DFT results

triclinic AlIn<sub>5</sub>WO<sub>12</sub> (aluminum indium tungsten oxide) (P1) / TPSS / electron effective mass 0.28 m_e
hexagonal SnO<sub>2</sub> (tin oxide) (P6<sub>3</sub>mc), two-dimensional structure, 2 layers / r2SCAN+D3(BJ) / electron effective mass 0.30 m_e
trigonal Se (P3221) / LDA (remark: doubtful: the gap is so narrow that the bands may be inverted) / electron effective mass 0.06 m_e
Ba2SnTiO6 (Fm-3m) / PBE / electron effective mass 0.47 m_e